First-principles data

- perovskite GdCrO3: r2SCAN meta-GGA equilibrium crystal shape (ECS) elongation 1.01, Wulff shape flatness 1.03, average surface energy γ_avg of the Wulff particle 1.68 J/m^2, formation energy at a particle size of 5 nm -3.001 eV/atom
- ScZr3BN3 (Pm-3m, No. 221), (100) surface: RPBE energy of hydrogen adsorption with the revised Perdew–Burke–Ernzerhof (RPBE) functional -0.262 eV
- Ag24RuP7Te32 (Cm, No. 8): r2SCAN+rVV10 cell volume per atom 29.1 Å3/atom
- Ca3C3Cl2 (Cmcm, No. 63), (130) surface: r2SCAN+rVV10 IP 3.32 eV